{"formula": "ferroelectric orthorhombic HfO2", "case": "lanthanum–hydrogen defect pair (La(Hf)–H(i)), charge +1, spin 1/2, about C1 symmetry, nucleus: Hf with 7 O at 2.02 to 2.29 Å, 2.09 Å from the atom with the most spin", "xc": "HSE06", "remark": "a lower, rearranged state exists; the electron may be partly the host's own; the isotropic part lacks core polarization", "Hf-177 isotropic HFCC [MHz]": -25.5, "¹⁷⁷Hf anisotropic hyperfine parameter b (A∥ = a + 2b) [MHz]": -1.00}